DFT results

Ac2C2N [P4/nmm] by r²SCAN+rVV10 → volume 19.9 Å3/atom
intermetallic Er2OsPd [Fm-3m], neutral Vac_Os center by r²SCAN with the RPA's correction → RPA-corrected osmium vacancy formation energy 0.60 eV
intermetallic HfHg [P4/mmm] by r2SCAN meta-GGA → volumetric mass density 14.50 g/cc, energy above the convex hull of competing phases 48 meV/atom, cohesive energy (E_coh) 3.49 eV per atom, electronic DOS g(E_F) 0.66 per eV per atom
magnesium hafnium tin iodide Mg2HfSn3I14 [P1] by HSE06 hybrid DFT → calculated band gap 2.45 eV
titanium oxide TiO2 [Pmmm] by r2SCAN meta-GGA → ΔH_f -3.26 eV per atom; vs measured: TiO2 (rutile, P42/mnm): formation enthalpy = -944 kJ/mol (298 K)
rhenium boride Re5B6 [P6_3/mmc] by DFT (PBEsol) → net magnetic moment μ 0.00 Bohr magnetons per atom
gold titanium nitride Au2Ti5N4 [R-3m] by r2SCAN meta-GGA → net magnetic moment μ 0.00 Bohr magnetons per atom
calcium chromium technetium oxide Ca2CrTc2O12 [Pbcn] by r2SCAN meta-GGA → bulk modulus 11 GPa
intermetallic LiTi3Cu2 [P4/nmm] by r²SCAN+rVV10 → net magnetic moment μ 0.00 Bohr magnetons per atom
titanium phosphide Ti4P3 [I-43d] by r2SCAN meta-GGA → volumetric mass density 4.64 g/cc, energy above the convex hull of competing phases 39 meV/atom, cohesive energy (E_coh) 5.37 eV per atom, electronic DOS g(E_F) 0.62 per eV per atom; vs measured: density = 4.615 g/cm³ (X-ray)
Sr2CuSi [R3m] by r²SCAN+rVV10 → ΔH_f -0.34 eV per atom
Cu6PdO8 [Immm], (011) surface, slab: large by r2SCAN meta-GGA → DFT-r2SCAN H2O adsorption energy -1.29 eV, DFT-r2SCAN NH3 adsorption energy -1.52 eV, r2SCAN adsorption energy difference (H2O minus NH3) 0.24 eV
intermetallic Li2CaRh2Ga2 [R-3m] by r²SCAN+rVV10 → net magnetic moment μ 0.00 Bohr magnetons per atom
magnesium cadmium telluride Mg2CdTe3 [P4_2/mmc], (212) surface plane by r²SCAN+rVV10 → γ_surf 0.27 J/m2
Si2AsPCl2 [P3] by r2SCAN meta-GGA → net magnetic moment μ 0.00 Bohr magnetons per atom
indium gallium rhodium oxide In2Ga13RhO24 [P1] by r²SCANh → calculated band gap 2.28 eV